Simulation summary

Crystal	Space group	System	Method	Remark	Result
gas-phase reaction GeCl3(NEtMe) → GeCl2(NEtMe) + Cl	-	-	PBE0-D3(BJ)	-	reactant Ge-Cl distance to the leaving group 2.146 Å; overall Wiberg-Mayer bond order between the leaving ligand and the rest of the complex 0.83; relaxed force constant (1/compliance constant) of the scissile bond 235 N/m; sum of Bader atomic charges over the leaving ligand in the reactant -0.54 e; unrelaxed electronic dissociation energy 378 kJ mol⁻¹
gaseous CHF2CF2	-	name: 1,1,2,2-tetrafluoroethyl radical	ωB97X-D3(BJ)	-	zero-point vibrational energy 0.900 eV; min. harmonic vib. freq. 73 cm-1; highest normal-mode frequency (harmonic) 3130 cm-1
gas-phase dissociation Cr(acac)2 → Cr(acac) + acac	-	acac: acetylacetonato	PBE0-D3(BJ)//ωB97X-D3(BJ)	not checked against measurements	bond dissociation energy D_0 5.32 eV
amorphous SiO2 surface bearing 4.1 OH groups per nm²	-	reaction O-H* + Ru(EtCp)2 → O-Ru(EtCp)* + EtCpH (Ru(EtCp)2 = bis(ethylcyclopentadienyl)ruthenium) at a full inhibitor layer of butyltrihydroxysilane (bound by Si(nBu)(OH)3 + H* → SiC4H11O2* + H2O; 2.8 per nm²), 1.45 nm² supercell, gas pressure 10 Pa	transition-state theory on r2SCAN+rVV10	not checked against measurements; from a constrained structure, not a true saddle; one patch of a glass that a learned potential made; the slab has a lower form; with estimated vibrations	log10(A / s⁻¹) for the reaction from the adsorbed state at 250 °C 11.1; log k (base 10, k in s⁻¹) for the surface reaction from the adsorbed state at 250 °C -18.0
reaction MoF6(g) + B2H6(g) → Mo(s) + 2 BF3(g) + 3 H2(g)	-	-	RPBE//rev-vdW-DF2	this method missed its lab check, putting depositions too far uphill	electronic reaction energy ΔE_r -4.52 eV; reaction Gibbs energy at 200 °C with all gaseous species at partial pressures of 1 bar -6.59 eV; reaction Gibbs energy at 300 °C with all gaseous species at partial pressures of 1 bar -6.96 eV; reaction Gibbs energy at 400 °C with all gaseous species at partial pressures of 1 bar -7.32 eV
TiN(111) with a monolayer of O occupying the next N sites and an H:O ratio of 1:3 in that layer, versus amorphous SiO2 with 4.1 OH per nm²	-	initial uptake of tricarbonyl(trimethylenemethane)ruthenium after the inhibitor butylphosphonic acid (100 Pa; a layer with a one-molecule gap in each cell wherever it stays), precursor partial pressure 10 Pa	transition-state theory on optB88-vdW//r2SCAN+rVV10 (no better than guessing on published processes)	r2SCAN+rVV10 missed its lab check on sticking probabilities; first steps on ideal surfaces, not a film's selectivity; one patch of a glass that a learned potential made; the reference surface relaxed to a lower form; the slab has a lower form; this approach missed its lab check on selectivity; uptake on SiO2 may be too high; uptake on oxidised TiN is rough	lg of the uptake rate on surface-oxidised TiN relative to that on SiO2, at 150 °C 1.9; lg of the uptake rate on surface-oxidised TiN relative to that on SiO2, at 250 °C 1.6
gas-phase bond cleavage in RuFCl⁻ yielding RuCl + F⁻	-	-	ωB97M-V//ωB97X-D3(BJ)	not checked against measurements	ΔE_diss(0 K) 3.75 eV
NiPd2Te2	Ibam	r2SCAN structure, axes c < a < b	LAK + Boltzmann transport with a constant mean free path	not checked against measurements	transverse orbital magnetoresistance Δρ/ρ at Bλ = 100 T nm (averaged over three axes) 4.4 %; transverse orbital magnetoresistance Δρ/ρ at Bλ = 1000 T nm (averaged over three axes) 76 %; orbital magnetoresistance with field parallel to current (average of three axes, B times mean free path = 100 T nm) 1.8 %; orbital magnetoresistance with field parallel to current (average of three axes, B times mean free path = 1000 T nm) 28 %
B at the (11-23)[1-100] symmetric tilt grain boundary in hcp Ru	-	interstitial, 1.21 solute atoms per nm²	PBEsol + Landauer transport	the same calculation in r2SCAN missed its lab check on pure metals' clean boundaries; may not be converged	excess specific resistance relative to the clean boundary 0.010 fΩ m²; ASR (area-specific resistance) 0.658 fΩ m²; average electron reflection coefficient 53.2 %; specific Landauer conductance (per unit area) 0.8094 ×10¹⁵ S/m²
dissociative (e,2e) ionization of gas-phase Mo(C6H6) to Mo⁺ and neutral C6H6	-	-	r2SCAN-D4//ωB97X-D3(BJ)	not checked against measurements	thermochemical threshold at 0 K 8.17 eV
non-crystalline InGaZnO4	-	Zn atom (bonded to 4 O at 1.99 to 2.03 Å), pristine structure from quench run 7	HSE06 on r2SCAN geometries	such values missed their lab check; a learned potential made the glass	⁶⁷Zn quadrupolar coupling constant C_Q -13.9 MHz
amorphous In-Ga-Zn oxide (In:Ga:Zn = 2:1:3)	-	O atom (bonded to 2 In and 1 Zn; 3.54 Å from the defect) at an O vacancy (charge 0; the missing O was bonded to 1 In, 2 Ga and 1 Zn; nearest metals Ga at 1.5 Å, In at 1.9 Å, Zn at 2.0 Å, Ga at 2.4 Å and In at 3.2 Å)	LAK on r2SCAN geometries	such values missed their lab check; a learned potential made the glass	electric quadrupole coupling constant C_Q of the O-17 nucleus -4.18 MHz
gaseous Ni(dmap)	-	name: (1-dimethylamino-2-propoxo)nickel	ωB97M-V//ωB97X-D3(BJ)	not checked against measurements; a ground state's spin is unsure	adiabatic electron affinity (AEA) 0.26 eV; vertical detachment energy of the anion 0.40 eV
hydroxylated monoclinic HfO2(-111) surface (2.3 terminal OH/nm², 2.3 bridging OH/nm²)	-	Si atom (bonded to 4 O, and to 2 O of the surface) of intact adsorbed Si(OEt)4, θ = 0.76 nm⁻²	r2SCAN ΔSCF on r2SCAN+rVV10 geometries	its lab check passed, but had no case like this	Si 2p3/2 core-level binding energy (CLBE, from the surface's pre-adsorption vacuum level, aligned to one measured peak) 107.44 eV
gaseous In(CF3)2⁻	-	anion of: bis(trifluoromethyl)indium	ωB97M-V//ωB97X-D3(BJ)	-	lowest-energy spin multiplicity 1
ligand redistribution MoOF4(g) + BH3(g) → MoH(O)F3(g) + BH2F(g)	-	-	PBE0-D3(BJ)//ωB97X-D3(BJ)	not checked against measurements	molar reaction enthalpy Δ_rH at T = 298 K -38.7 kJ mol⁻¹
bare W(110) surface	-	reaction C4H10O3P* + H2O → BuPO3H2 + OH* at a full inhibitor layer of butylphosphonic acid (bound by BuPO3H2 → PC4H10O3* + ½ H2; 5.4 per nm²), surface cell area 1.48 nm²	rev-vdW-DF2//r2SCAN+rVV10	r2SCAN+rVV10 missed its lab check on layers' densities and losses	activation energy E_a referenced to the adsorbed state 1.09 eV; transition-state energy relative to the separated reactants 0.94 eV; ΔE_rxn (separated reactants → separated products, surface annealed) 1.22 eV
silicon (100) surface in the 2×1 reconstruction with one hydrogen atom bonded to each dimer atom	-	surface Si atom (bonded to 3 Si, and to S of the adsorbate; 2.8 Å below the adsorbate-free surface's top heavy atom; one of 2 alike) beside reacted SF4 (split into F2S (on Si) and 2 × F (on Si)), θ = 0.85 nm⁻²	PBEsol ΔSCF on r2SCAN+rVV10 geometries	its lab check passed, but had no case like this; other products may be lower	Si 2p3/2 core-level binding energy (CLBE, from the surface's pre-adsorption vacuum level, aligned to one measured peak) 104.57 eV; Si 2p3/2 CLS relative to the substrate component 0.58 eV
α-germanium	-	point defect Mn_i	HSE06	-	shortest Mn–Ge bond length, q = +2 2.55 Å; shortest Mn–Ge bond length, q = +1 2.48 Å
gaseous GaMe2(NCO)	-	name: (isocyanato)dimethylgallium	binary-encounter-Bethe (BEB) theory on Hartree-Fock orbitals with an ωB97M-V threshold	not checked against measurements	ionization rate constant K_iz for Maxwellian electrons at T_e = 2 eV 1.9e-16 m³/s; ionization rate constant K_iz for Maxwellian electrons at T_e = 3 eV 1.8e-15 m³/s; ionization rate constant K_iz for Maxwellian electrons at T_e = 5 eV 1.3e-14 m³/s; ionization rate constant K_iz for Maxwellian electrons at T_e = 10 eV 7.5e-14 m³/s
yttrium	P63/mmc	glide on (0001) with slip vector 1/3[2-1-10]	RPBE on r2SCAN geometries	not checked against measurements	unstable SFE with both in-plane and out-of-plane relaxation 182 mJ/m²
α-aluminium oxide	R-3c	point defect Sb_Al, charge -1, spin 1/2, about C3 symmetry, nucleus: Sb with 3 O at 2.08 Å, part of the defect and with the most spin	DD-PBE0 on HSE06 geometries	the isotropic part lacks core polarization	A_iso(¹²¹Sb) -475 MHz; anisotropic ¹²¹Sb hyperfine constant b (A∥ = a + 2b) 682 MHz
N2 molecule at an interstitial site in amorphous InGaZnO with an In:Ga:Zn ratio of 5:1:6	-	relative to N2 in the gas phase, Fermi level at the CBM, averaged over positions next to voids	HISS	a learned potential made the glass; not checked against measurements; without dispersion	formation energy in charge state 0 1.34 eV
single H substituting for one O in amorphous Ga–Zn oxide of composition Ga:Zn = 5:1	-	site mean	r²SCAN	a learned potential made the glass; not checked against measurements; the RPA puts such levels lower in energy	E_CBM - E(-/+) -0.34 eV; E_CBM − ε(+1/-1), with any energy-lowering hop made in each charge state -0.42 eV